DFT-r2SCAN gives Hf5Ga [Cmmm] an E_f of -0.1 eV/atom.